Computed values

bare TiN(100) versus amorphous Si3N4 with 4.3 NH2 and 4.3 NH per nm², initial uptake of bis(cyclopentadienyl)ruthenium after the inhibitor butanal (100 Pa; a full layer wherever it stays), precursor at 10 Pa; transition-state theory on r2SCAN+rVV10 (no better than guessing on published processes) (remark: this method missed its lab check on sticking probabilities; first steps on ideal surfaces, not a film's selectivity; one patch of a glass that a learned potential made; the limits are for a further step that takes 1 s or no time; the slab has a lower form; this approach missed its lab check on selectivity; uptake on TiN(100) is rough); lower limit of log10 of the uptake rate on TiN(100) over that on Si3N4 (150 °C): -26.1; lower limit of log10 of the uptake rate on TiN(100) over that on Si3N4 (250 °C): -23.3; lower limit of log10 of the uptake rate on TiN(100) over that on Si3N4 (350 °C): -21.4; upper limit of log10 of the uptake rate on TiN(100) over that on Si3N4 (150 °C): -14.5; upper limit of log10 of the uptake rate on TiN(100) over that on Si3N4 (250 °C): -11.6; upper limit of log10 of the uptake rate on TiN(100) over that on Si3N4 (350 °C): -9.5
rock salt-type GaN:Ca,Ti (8.33% Ca, 8.33% Ti, relative to all cations), zero external stress, random alloy modelled by one Ga$_{40}$Ca$_{4}$Ti$_{4}$N$_{48}$ SQS; HSE06 on r2SCAN+rVV10 geometries (remark: not checked against measurements); highest filled level relative to the wurtzite phase's (aligned at the anions): 0.10 eV; lowest empty level relative to the wurtzite phase's (aligned at the anions): -0.19 eV
dried amorphous SiO2, with strained, exposed Si and 1.4 free OH per nm², surface O atom (bonded to H and Si; donating an H bond to S; 1.3 Å below the adsorbate-free surface's top heavy atom) beside reacted EtSH (split into C2H5S (on Si) and H (on O)), coverage 0.69 per nm²; r2SCAN on r2SCAN+rVV10 geometries (remark: one small patch, and a learned potential made the glass; the surface is metastable, as it has a lower form; other products may be lower); Bader charge of O (ground state): -1.53 e; Bader charge of O (with the core hole, counting its charge): -0.89 e
bare Ru(0001), (cyclopentadienyl)tris(dimethylamido)hafnium adsorbed on a full inhibitor layer of diethyl sulfide (bound by Et2S → C2H5S* + C2H5*; 2.5 per nm²), 1.57 nm² cell; transition-state theory on optB88-vdW//r2SCAN+rVV10 (remark: not checked against measurements; with estimated vibrations); Arrhenius activation energy of molecular desorption (250 °C): 0.99 eV; log10 of the rate constant of molecular desorption in s⁻¹ (150 °C): 7.3; log10 of the rate constant of molecular desorption in s⁻¹ (250 °C): 9.6; log10 of the rate constant of molecular desorption in s⁻¹ (350 °C): 11.1
clean Mo(110) vs. a-Si$_{3}$N$_{4}$ bearing 4.3 NH$_{2}$/nm² and 4.3 NH/nm², initial uptake of MoCl5 after the inhibitor methanesulfonic acid (100 Pa; a layer with a one-molecule gap in each cell wherever it stays), precursor partial pressure 10 Pa; transition-state theory on r2SCAN+rVV10 (no better than guessing on published processes) (remark: this method missed its lab check on sticking probabilities; first steps on ideal surfaces, not a film's selectivity; one patch of a glass that a learned potential made; the slab has a lower form; this approach missed its lab check on selectivity; uptake on Mo(110) is rough; uptake on Si3N4 is rough); log10 of the uptake rate on Mo(110) over that on Si3N4 (250 °C): 5.4; log10 of the uptake rate on Mo(110) over that on Si3N4 (400 °C): 4.6; log10 of the uptake rate on Mo(110) over that on Si3N4 (550 °C): 4.2
β-Ga$_{2}$O$_{3}$, oxygen–oxygen complex (O$_{i}$–O$_{i}$), charge -2, Ci symmetry, atom: the other of the defect's two O, with 1 O and 2 Ga as neighbours; DFT (r2SCAN); single-atom (Einstein) wavenumber (stiffest axis, with all other atoms held): 809 cm-1; single-atom (Einstein) wavenumber (middle axis, with all other atoms held): 618 cm-1; single-atom (Einstein) wavenumber (softest axis, with all other atoms held): 275 cm-1
HfSiO4 in I41/amd, vacancy of O next to a vacancy of Si, charge -3, spin 1/2, about Cs symmetry, nucleus: Hf with 7 O at 2.12 to 2.27 Å, with the most spin; r2SCAN on HSE06 geometries; net spin on the atom (in its Voronoi cell): 0.452 electrons
amorphous InGaZnO$_{4}$ quenched at 270 K/ps, O atom (bonded to 1 In, 1 Ga and 1 Zn at 1.83 to 2.11 Å), defect-free, melt-quenched sample 1; HSE06 on r2SCAN geometries (remark: such values missed their lab check; a learned potential made the glass); quadrupole coupling C_Q of ¹⁷O: 5.31 MHz
Ge, substitutional phosphorus atom, charge state +1, free-carrier scattering neglected; PBEsol (partly with r2SCAN force constants) + T-matrix and Boltzmann transport (remark: the same calculation in r2SCAN missed its lab check on dopants that give free carriers; the host's gap nearly or wholly closes in this functional); lattice thermal conductivity at 300 K (1e17 defects/cm³): 49.9 W/(m K); lattice thermal conductivity at 300 K (1e18 defects/cm³): 49.8 W/(m K); lattice thermal conductivity at 300 K (1e19 defects/cm³): 49.2 W/(m K); lattice thermal conductivity at 300 K (1e20 defects/cm³): 44.4 W/(m K); lattice thermal conductivity at 300 K (1e21 defects/cm³): 30.1 W/(m K)
F atom loss from gaseous IrF$_{2}$Cl to form IrFCl; CCSD(T)//ωB97X-D3(BJ) (remark: not checked against measurements); bond dissociation energy at 0 K: 3.25 eV
θ-CuAl$_{2}$ (101)[010] symmetric tilt grain boundary with Co replacing Cu, solute concentration per unit boundary area: 1.08 nm⁻²; DFT (r2SCAN) (remark: not checked against measurements; a lower structure of the clean boundary exists); segregation energy from the same sort of site in bulk CuAl2 (negative if bound) (most stable site): -0.20 eV
amorphous 1:2:1 indium-gallium-zinc oxide, In atom (neighbours O at 2.03, 2.13, 2.15, 2.17 and 2.24 Å; nearest metal Ga at 3.17 Å; 4.13 Å from the defect) at an O vacancy (charge +1; the missing O was bonded to 1 In, 2 Ga and 1 Zn; nearest metals Ga at 1.9 Å, Zn at 2.0 Å, In at 2.3 Å, Ga at 2.5 Å and Ga at 3.1 Å); LAK on r2SCAN geometries (remark: not checked against measurements; a learned potential made the glass; the isotropic part lacks core polarization; this form is never the stable one in HSE06); isotropic ¹¹⁵In hyperfine coupling: 113 MHz; principal ¹¹⁵In hyperfine value (smallest in size): 111 MHz; principal ¹¹⁵In hyperfine value (middle in size): 112 MHz; principal ¹¹⁵In hyperfine value (largest in size): 117 MHz
gaseous MoCp2H, name: bis(cyclopentadienyl)hydridomolybdenum; ωB97M-V//ωB97X-D3(BJ); Mo 4d share of the orbital emptied by vertical ionization: 77 %; C 2p share of the orbital emptied by vertical ionization: 22 %; root-mean-square radius of the orbital emptied by vertical ionization: 1.6 Å
a-Al$_{2}$O$_{3}$ with a surface OH coverage of 7.2 per nm², reaction Mo(CO)6 → Mo(CO)5* + CO at a full inhibitor layer of (dimethylamino)dimethyl(octyl)silane (bound by SiMe2(nOct)(NMe2) + H* → SiC10H23* + C2H7N; 2.7 per nm²), simulation cell cross-section 1.11 nm²; optB88-vdW//r2SCAN+rVV10 (remark: not checked against measurements; from a constrained structure, not a true saddle; one patch of a glass that a learned potential made; the slab has a lower form); transition-state energy (relative to the separated reactants): 5.58 eV; activation barrier (from the adsorbed state): 6.63 eV
(2×2) phase of fcc-site O on Ir(111) at 1/4 ML coverage, N atom (bonded to 2 N, and to Ir of the surface) of intact adsorbed benzotriazole, θ = 0.98 nm⁻²; r2SCAN+rVV10; shortest bond length N-N: 1.30 Å; longest bond length N-N: 1.35 Å; bond length N-Ir (to the surface): 2.04 Å; height above the adsorbate-free surface's top heavy atom: 0.9 Å
4H-SiC in P63mc, Pt on C's site, 4H polytype, quasi-cubic (k) C site, charge +2, no free-carrier scattering, averaged over directions; HSE06 (partly with r2SCAN force constants) + T-matrix and Boltzmann transport (remark: the same calculation in r2SCAN missed its lab check on dopants that give free carriers; the defect's scattering is probably a little low; from a small supercell, whose images affect the defect strongly); threshold defect concentration (lowering the lattice thermal conductivity at 300 K by 10%): 1.3e+18 cm⁻³; threshold defect concentration (lowering the lattice thermal conductivity at 300 K by 50%): 2.4e+19 cm⁻³
isolated neutral N–Na atom pair, lowest electronic state found, unrestricted calculation; scalar-relativistic r2SCAN; expectation value of S² (0.3 Å apart): 2.02; expectation value of S² (0.35 Å apart): 2.03; expectation value of S² (0.4 Å apart): 2.02; expectation value of S² (0.45 Å apart): 2.03; expectation value of S² (0.5 Å apart): 2.00; expectation value of S² (0.6 Å apart): 2.00
Ti solute at the fcc Rh Σ3 (111)[1-10] STGB (coherent twin), taking the place of rhodium atoms, 1.33 solute atoms per square nanometre; r2SCAN + Landauer transport (remark: this method missed its lab check on pure metals' clean boundaries; may not be converged); specific resistance added to the clean boundary's: 0.0716 fΩ m²; specific resistance: 0.145 fΩ m²; mean electron reflection probability: 24.3 %; Landauer conductance per area: 1.675 ×10¹⁵ S/m²
a-HfO$_{2}$ with a surface OH coverage of 6.7 per nm², dimethylbis(methylcyclopentadienyl)hafnium adsorbed on a full inhibitor layer of (dimethylamino)trimethylsilane (bound by SiMe3(NMe2) + H* → SiC3H9* + C2H7N; 2.5 per nm²), less one molecule per cell,, simulation cell cross-section 1.19 nm²; transition-state theory on HSE06-D3(BJ)//r2SCAN+rVV10 (remark: not checked against measurements; one patch of a glass that a learned potential made; with estimated vibrations); Arrhenius activation energy of molecular desorption (250 °C): 1.18 eV; log10 of the rate constant of molecular desorption in s⁻¹ (150 °C): 4.3; log10 of the rate constant of molecular desorption in s⁻¹ (250 °C): 7.0; log10 of the rate constant of molecular desorption in s⁻¹ (350 °C): 8.8
freestanding ZrO$_{2}$ membrane with (001) faces and 6 cation layers, derived from the polar oIII polymorph (Pca2_1), polar axis along c, 1×2 supercell (53 Å²) with 2 OH⁻ adsorbed on the positive surface and 2 H⁺ on the negative, 1 Ti substituting for Zr in the negative surface's outermost cation layer; r2SCAN+rVV10 (remark: not checked against measurements); mean effective coordination number of Ti: 4.5; mean bond length of Ti: 1.893 Å; mean Bader charge of Ti: 2.27 e; mean change in the bond vectors far from the dopants: 0.00 Å
interstitially incorporated H close to where the Al$_{2}$O$_{3}$ film meets the 4H-SiC(0001) substrate, 5.2 Å into the 4H-SiC from interface 1, the Si face, (0001), of 4H-SiC against Al2O3, bonded to 1 C + 1 Si at charge +1, bonded to 4 Si at charge -1; hybrid DFT (HSE06) (remark: one site in one model; a metastable level; this method missed its lab check); vertical level above valence band of 4H-SiC (charge 0 to -1): 1.72 eV; relaxation energy after the vertical transition (charge 0 to -1): 0.61 eV; vertical level above valence band of 4H-SiC (charge -1 to 0): 0.54 eV; relaxation energy after the vertical transition (charge -1 to 0): 0.57 eV; mass-weighted displacement ΔQ between the charge states (0/-1): 1.1 amu^½ Å
dissociation of CH$_{2}$N* into CH$_{2}$* and N* on the Si-terminated HfSi(210) surface (lattice parameters b < c < a); RPBE//rev-vdW-DF2 (remark: not checked against measurements); reaction energy (each species adsorbed separately): -0.38 eV
GaN, interstitial nickel atom, charge +2, spin 1, about C3v symmetry, nucleus: Ga with 4 N at 1.84 to 2.06 Å and 1 Ni at 2.29 Å, 2.29 Å from the atom with the most spin, mean of 3 alike; DD-PBE0 on HSE06 geometries; quadrupole coupling eQVzz/h of ⁶⁹Ga: -52.1 MHz; net spin on the atom (in its Voronoi cell): -0.005 electrons
clean Mo(110), Cl atom (bonded to 3 Mo of the surface; one of 3 alike) of reacted SiCl4 (split into ClSi (on Mo) and 3 × Cl (on Mo)), θ = 0.89 nm⁻²; r2SCAN ΔSCF on r2SCAN+rVV10 geometries (remark: its lab check passed, but had no case like this; other products may be lower); core-level Cl 2p3/2 binding energy (from the Fermi level, calibrated to one measured line): 199.27 eV